Simulation summary

| crystal | symmetry | system | method | remark | result |
|---|---|---|---|---|---|
| Al$_{2}$BaSi$_{2}$ | Pnma, No. 62 | (0 1 0) slab, 4.3 Å thick film | PBE | - | avg. NN distance r$_{NN}$ 2.598 angstrom; height difference between the highest and lowest nuclei in the film 2.577 angstrom; smallest interatomic separation 2.442 angstrom |
| Mo3Se2S4 | - | sheet | PBE | - | avg. NN distance r$_{NN}$ 2.440 angstrom; thickness t measured between outermost atomic centres 3.450 angstrom; unit-cell edge length a 5.587 angstrom; mean interatomic distance between selenium and its 3 nearest neighbouring atoms 2.546 angstrom; mean interatomic distance between sulfur and its 3 nearest neighbouring atoms 2.411 angstrom |
| Co2Al5 | C2/m | (100) surface, 12.6 Å film | PBE | - | avg. NN distance r$_{NN}$ 2.538 angstrom; height difference between the highest and lowest nuclei in the film 12.43 angstrom; smallest interatomic separation 2.471 angstrom |
| Pb$_{2}$Si | Imm2, No. 44 | (0 1 0) slab, 6.9 Å thick film | PBE | doubtful: the cells may differ in a second way, such as a distortion that only some of them made, so their differences needn't come from the stated change | avg. NN distance r$_{NN}$ 2.727 angstrom; height difference between the highest and lowest nuclei in the film 4.746 angstrom; smallest interatomic separation 2.425 angstrom |
| O$_{4}$RuTi | Cmmm, No. 65 | (0 1 0) slab, 6.6 Å thick film | r²SCAN | - | avg. NN distance r$_{NN}$ 1.877 angstrom; height difference between the highest and lowest nuclei in the film 6.002 angstrom; smallest interatomic separation 1.808 angstrom |
| CGeSi$_{2}$ | P3m1, No. 156 | (11$\bar{2}$0) slab, 3.5 Å thick film | PBE | - | avg. NN distance r$_{NN}$ 1.994 angstrom; height difference between the highest and lowest nuclei in the film 2.890 angstrom; smallest interatomic separation 1.764 angstrom |
| wurtzite ZnSe | P63mc | (11-20) surface, 4.0 Å film | PBEsol | - | avg. NN distance r$_{NN}$ 2.361 angstrom; height difference between the highest and lowest nuclei in the film 2.343 angstrom; smallest interatomic separation 2.361 angstrom |
| CoNiAl2 | - | (110) film, about 10 Å thick, with Cu for the outermost Al | PBE | - | avg. NN distance r$_{NN}$ 2.438 angstrom; thickness t measured between outermost atomic centres 8.146 angstrom; distance from a substituted site to the nearest host atom in the film 2.489 angstrom |
| Ge5STe4 | Cm | (010) surface, 6.2 Å film | PBE | - | avg. NN distance r$_{NN}$ 2.613 angstrom; height difference between the highest and lowest nuclei in the film 4.188 angstrom; smallest interatomic separation 2.238 angstrom |
| 1T-Se$_{2}$Sn | - | sheet, 1-layer-thick film | PBE+D3(BJ) | - | avg. NN distance r$_{NN}$ 2.728 angstrom; thickness t measured between outermost atomic centres 3.202 angstrom; unit-cell edge length a 3.826 angstrom |
| BaSnS2 | P21/c | (010) surface, 12.0 Å film | PBEsol | - | avg. NN distance r$_{NN}$ 2.684 angstrom; height difference between the highest and lowest nuclei in the film 9.096 angstrom; smallest interatomic separation 2.524 angstrom |
| NiFe | R-3m | (10-10) surface, 3.6 Å film | PBE | - | avg. NN distance r$_{NN}$ 2.408 angstrom; height difference between the highest and lowest nuclei in the film 2.710 angstrom; smallest interatomic separation 2.386 angstrom |
| ordered Hf$_{0.25}$Zr$_{0.25}$Ti$_{0.5}$N | R$\bar{3}$m, No. 166 | (11$\bar{2}$0) slab, 4.7 Å thick film | PBE | - | avg. NN distance r$_{NN}$ 2.098 angstrom; height difference between the highest and lowest nuclei in the film 3.062 angstrom; smallest interatomic separation 2.050 angstrom |
| Pb5S3Te2 | R-3m | (11-20) surface, 8.6 Å film | PBEsol | - | avg. NN distance r$_{NN}$ 2.821 angstrom; height difference between the highest and lowest nuclei in the film 7.126 angstrom; smallest interatomic separation 2.722 angstrom |
| ordered Ga$_{0.75}$Al$_{0.25}$P$_{0.5}$As$_{0.5}$ | R3m, No. 160 | (11$\bar{2}$0) slab, 9.8 Å thick film | PBEsol | - | avg. NN distance r$_{NN}$ 2.374 angstrom; height difference between the highest and lowest nuclei in the film 8.528 angstrom; smallest interatomic separation 2.312 angstrom |
| HgSn3 | P63/mmc | (0001) surface, 11.0 Å film | PBEsol | - | avg. NN distance r$_{NN}$ 3.238 angstrom; height difference between the highest and lowest nuclei in the film 8.368 angstrom; smallest interatomic separation 3.215 angstrom |